DFT results

Calculations on LaZnPO (R-3m) with hybrid DFT (HSE06) yield a calculated band gap of 1.95 eV. When LaZnPO (phase not stated) is measured, the optical gap is 1.7 eV (direct allowed; weak absorption tail below 3 eV, assigned with bulk data and calculations, optical absorption).

With hybrid DFT (HSE06), we obtain for NO2ClF6 (Cmmm) a calculated band gap of 3.65 eV.

Calculations on Th4B12O36P4 (P-1) with DFT (r2SCAN) yield a calculated band gap of 5.00 eV.

With r2SCAN+rVV10, we obtain for Rb2TlPo6 (Immm) a calculated band gap of 0.00 eV.

Calculations on Tl2PbHfSe4 (C2/c) with G0W0 with spin-orbit coupling yield a calculated band gap of 1.06 eV.

Calculations on LuPb3 (Pm-3m) with DFT (r2SCAN) yield a calculated band gap of 0.00 eV.

With PBE+D3, we obtain for As3Se4I (R3m) a calculated band gap of 0.45 eV.

Calculations on Ba2Rh2Si2Bi (I4/mmm) with DFT (r2SCAN) yield a calculated band gap of 0.00 eV.

Calculations on Na2CsAs (Fm-3m) with evGW0 yield a calculated band gap of 1.92 eV.

Calculations on Th2AsON (P3m1) with r2SCAN+rVV10 yield a calculated band gap of 1.15 eV.

Calculations on hexagonal La2O2S (P-3m1) with hybrid DFT (HSE06) yield a calculated band gap of 4.13 eV.

With hybrid DFT (HSE06), we obtain for HgBaO2 (P63/mmc) a calculated band gap of 3.97 eV.